First-principles data

| formula | symmetry | method | calculated band gap [eV] |
|---|---|---|---|
| La2O2Pt | #164 | HSE06 hybrid DFT | 1.98 |
| Cl2IRbSn | #62 | r2SCAN+rVV10 | 3.12 |